SnPtS4 (C2/m)
functional: PBE+D3(BJ)
mean spacing of the layers: 5.572 Å

Ga$_{2}$AlN$_{3}$(11$\bar{2}$0) surface (P3m1), 6.4 Å thick layer
functional: DFT-PBE
ionization energy: 5.75 eV

GaAl$_{2}$P$_{3}$(010) surface (Imm2), 17.4 Å thick layer
functional: HSE06@PBE
calculated band gap: 1.84 eV

Mg$_{2}$GeSnN$_{4}$ (Pc)
functional: DFT-PBE
electron effective mass: 0.20 electron masses